Computed values

Task: estimate the r2SCAN+rVV10 result for rhombohedral CuNa2S5Zr2 in R3m, no. 160.
Answer: ρ_calc 3.74 g/cc, energy above the lowest-energy combination of other phases 115 meV atom⁻¹, cohesive energy 4.84 eV atom⁻¹ and density of states at the Fermi level 0.37 per eV per atom

Task: estimate the r2SCAN result for orthorhombic O8Ti3V in C222, no. 21.
Answer: ρ_calc 3.97 g/cc, energy above the lowest-energy combination of other phases 34 meV atom⁻¹, cohesive energy 6.57 eV atom⁻¹ and density of states at the Fermi level 0.06 per eV per atom

Q: What does r2SCAN give for 2H-LiNbSe2 in P63/mmc?
A: The ρ_calc is 5.87 g/cc, the energy above the lowest-energy combination of other phases is -28 meV atom⁻¹ and the cohesive energy is 4.51 eV atom⁻¹.

Q: What does r2SCAN+rVV10 give for Ag2SnGeSe4 in I222?
A: The ρ_calc is 6.11 g/cc, the energy above the lowest-energy combination of other phases is 56 meV atom⁻¹ and the cohesive energy is 3.32 eV atom⁻¹.

Q: What does r2SCAN give for orthorhombic Au2Gd in Fddd, no. 70?
A: The ρ_calc is 13.91 g/cc, the energy above the lowest-energy combination of other phases is 108 meV atom⁻¹, the cohesive energy is 4.37 eV atom⁻¹ and the density of states at the Fermi level is 0.54 per eV per atom.

Task: estimate the PBE result for tetragonal Hg2Np3Ru4Zr3 in P4/mmm, no. 123.
Answer: ρ_calc 12.27 g/cc, energy above the lowest-energy combination of other phases 89 meV atom⁻¹, cohesive energy 5.37 eV atom⁻¹ and density of states at the Fermi level 1.42 per eV per atom

Task: estimate the r2SCAN+rVV10 result for TlSe-type thallium indium disulfide.
Answer: ρ_calc 6.29 g/cc, energy above the lowest-energy combination of other phases 31 meV atom⁻¹ and cohesive energy 3.47 eV atom⁻¹

Q: What does PBE give for VOs3 in Pm-3m?
A: The ρ_calc is 18.29 g/cc, the energy above the lowest-energy combination of other phases is 60 meV atom⁻¹, the cohesive energy is 7.71 eV atom⁻¹ and the density of states at the Fermi level is 1.12 per eV per atom.

Q: What does optB86b-vdW give for PdSeS in P21?
A: The ρ_calc is 5.86 g/cc and the energy above the lowest-energy combination of other phases is 37 meV atom⁻¹.

Q: What does r2SCAN give for CsCdTl3 in I4mm?
A: The ρ_calc is 8.01 g/cc, the cohesive energy is 1.70 eV atom⁻¹ and the density of states at the Fermi level is 0.64 per eV per atom.

Task: estimate the PBE result for beta-NaFeO2-type zinc germanium nitride.
Answer: ρ_calc 5.88 g/cc, energy above the lowest-energy combination of other phases -162 meV atom⁻¹ and cohesive energy 4.01 eV atom⁻¹

Q: What does r2SCAN give for orthorhombic BeOsSi in Fdd2, no. 43?
A: The ρ_calc is 11.10 g/cc, the energy above the lowest-energy combination of other phases is -121 meV atom⁻¹ and the cohesive energy is 6.04 eV atom⁻¹.

Task: estimate the r2SCAN result for GdPaPt2 in Amm2.
Answer: ρ_calc 14.45 g/cc, energy above the lowest-energy combination of other phases -12 meV atom⁻¹, cohesive energy 6.59 eV atom⁻¹ and density of states at the Fermi level 0.78 per eV per atom

Q: What does r2SCAN give for tetragonal IrNiO6Sr2 in I4/m, no. 87?
A: The ρ_calc is 7.18 g/cc and the cohesive energy is 5.17 eV atom⁻¹.

Task: estimate the r2SCAN result for cubic I6KTa in F-43m, no. 216.
Answer: ρ_calc 4.31 g/cc, energy above the lowest-energy combination of other phases 38 meV atom⁻¹ and cohesive energy 2.85 eV atom⁻¹

Task: estimate the r2SCAN result for tetragonal CaH4Rb2 in I4/mmm, no. 139.
Answer: ρ_calc 2.41 g/cc, energy above the lowest-energy combination of other phases 4 meV atom⁻¹ and cohesive energy 2.28 eV atom⁻¹